Computed values

- rhombohedral AlS6ScZn3 (R3m): r²SCAN+D3(BJ)-ATM hole effective mass m_h* harmonically averaged over directions 0.763 m_e